Computed values

According to DD-PBE0 on HSE06 geometries, a N-on-O substitution adjacent to a Sb-on-Sn substitution in rutile SnO2 (charge +1, spin 1/2, about Cs symmetry, nucleus: Sb with 5 O at 1.98 to 2.01 Å and 1 N at 2.07 Å, part of the defect, 2.07 Å from the atom with the most spin) has a quadrupole coupling eQVzz/h of ¹²¹Sb of 125 MHz and a net spin on the atom (in its Voronoi cell) of -0.006 electrons.